DFT results

With HSE06 hybrid DFT, we obtain for Ti3Sn [P4/mmm] an atomic volume of 17.8 Å³ per atom.